r2SCAN predicts that the Σ7 (321)[-111] symmetric tilt grain boundary in diamond-cubic C has a nearest-neighbour C–C distance of 1.47 Å.
r2SCAN predicts that the Σ51 (551)[1-10] symmetric tilt grain boundary in rock-salt TaC has a d_min(C-C) of 1.41 Å, a minimum C-Ta distance of 2.09 Å and a d_min(Ta-Ta) of 2.76 Å.